Simulation summary

When Ta$_5$NbS$_6$ (No. 162) is calculated with rSCAN (remark: doubtful: it includes the strain energy of another functional's geometry), the NbS–TaS mixing energy (P63/mmc endmembers as reference) is -0.192 meV/atom.
We ran HSE06 on Y$_2$BiO$_2$ (No. 139) (+4.5% uniaxial strain along [100], other dimensions held) and found that its theoretical band-gap energy is 0.00 eV. Experiment gives unstrained Y2BiO2 (I4/mmm) a band gap of 0 eV (a metal, no gap).
We ran r2SCAN on Zr$_2$InN (No. 166) and found that its density is 7.394 g/cm3, its nearest-neighbor distance averaged over all atoms is 2.488 Å, its unit cell dimension a is 3.282 Å, its unit-cell parameter c is 22.48 Å and its mean bond length between the Zr site and its 3 nearest neighbours is 2.274 Å. In experiments on Zr2InN (P63/mmc), the density is 7.53 g/cm³ (theoretical density from lattice parameters).
We ran PBEsol on CsAgO$_2$ (No. 47) and found that its lowest Γ-point phonon frequency excluding acoustic modes (imaginary reported as negative) is 56.06 1/cm.
When ordered Sr$_{1.75}$Ca$_{0.25}$P (No. 160) is calculated with r2SCAN+rVV10, the ΔH$_f$ is -1.01 eV per atom.
When Ti$_2$AgCu (No. 99) is calculated with PET-MAD-S 1.6 (machine-learned potential), the bulk modulus K is 118 GPa.
We ran r2SCAN+D3(BJ)-ATM on Hf$_3$SnO$_8$ (No. 121) and found that its volume is 11.2 Å^3/atom.
When BaCaIr2Ge6 (Amm2) is calculated with MACE-MPA-0 (machine-learned potential), the Hill shear modulus is 33.79 GPa, the modulus of elasticity (Hill average) is 89.47 GPa, the ν$_H$ is 0.324, the polycrystalline P-wave velocity is 4.051 km/s, the polycrystalline shear wave velocity is 2.067 km/s and the Debye temperature (elastic) is 250.1 K.
We ran r2SCAN on Zr2NbTiSi4 (Pm) and found that its mean bond length between the Nb site and its 7 nearest neighbours is 2.708 Å.
When Ta3Mo3Pt2 (R32) is calculated with WC, the ΔH$_f$ is -0.32 eV per atom.
We ran r2SCAN on NaIn$_2$GaI$_4$ (No. 10) (+1.5% uniaxial strain along [001], other dimensions held) and found that its theoretical lowest direct band-gap energy E$_{dir}$ is 1.687 eV.
When TiTaNi$_2$Al$_4$ (No. 25) (-3% uniaxial strain along [001]) is calculated with HSE03+SOC, the volume is 14.2 Å^3/atom.
We ran r2SCAN on L12 Ag$_3$In (+3.6% shear strain between [110] and [001]) and found that its lowest Γ-point phonon frequency excluding acoustic modes (imaginary reported as negative) is 87.29 1/cm.
We ran r2SCAN on Zn3Hg2Te5 (R3m) and found that its density is 6.569 g/cm3, its nearest-neighbor distance averaged over all atoms is 2.685 Å, its unit cell dimension a is 4.446 Å, its unit-cell parameter c is 54.73 Å and its mean bond length between the Zn site and its 4 nearest neighbours is 2.681 Å.
When Ga$_2$Se$_3$ (No. 60) is calculated with LDA, the average DOS within approximately ±0.4 eV of the Fermi level is 0.295 states/eV per atom.
We ran r2SCAN on SrAcInO$_4$ (No. 107) and found that its ε$_∞$ (isotropic average) is 4.040, its direction-averaged n(0) is 2.010 and its extraordinary minus ordinary refractive index is 0.035.